Calculated properties

- AuAgO (Cmme, No. 67), +0.8% uniaxial strain along [100]: PET-OMAD-S (machine-learned potential) cell volume per atom 17.1 Å3/atom
- Co2PtPd (Cmmm), spins alternating (001) planes: GGA-PBE density of states N(E) averaged over approximately EF ± 0.4 eV 1.658 states/eV per atom, largest single-site spin moment (m_max) 1.817 Bohr magnetons
- Zn2Ti (Fd-3m, No. 227), started as Fd-3m: DFT-LDA net spin moment 0.30 μ_B/atom
- Ga2CdPdCa (P4/nmm, No. 129): GGA-PBEsol (remark: doubtful) density of states N(E) averaged over approximately EF ± 0.2 eV 0.427 states/eV per atom
- As2Se3, sheet, +2.4% uniaxial strain along a shortest lattice vector: WC electron affinity 4.68 eV
- HfTiCSi (R3m, No. 160): TPSS calculated E_gap 0.00 eV
- cobalt(II) selenide (P6_3/mmc, No. 194): GGA-PBEsol a-axis length 3.551 Å, length of lattice vector c 5.104 Å, density ρ 8.218 g/cc, nearest-neighbor distance averaged over all atoms 2.415 Å, distance from selenium to the closest atom in its first coordination shell 2.415 Å, longest Se–neighbour distance in the first coordination sphere 2.415 Å [experiment: a = 3.629, c = 5.301 Å (NiAs type), density 7.65 g/cm³ (288 to 298 K)]
- Ge2Sb2S5 (Cm, No. 8), -2% biaxial strain in the (001) plane: MACE-MPA-0 (machine-learned potential) cell volume per atom 24.6 Å3/atom
- B2 PtHf (Pm-3m, No. 221): r²SCAN (remark: doubtful) average Fermi velocity 6.745 10⁵ m/s
- Ba3SrNb2O9 (P63/mmc), at 4 GPa: GGA-PBE harmonic mean of the directional hole effective masses 2.377 m0
- PtSnS4, two-dimensional crystal: WC E_vac − E_VBM 6.00 eV
- AlGa4As4Sb (Imm2, No. 44), -2.4% uniaxial strain along [001]: GW (G₀W₀@PBEsol) calculated E_gap 0.82 eV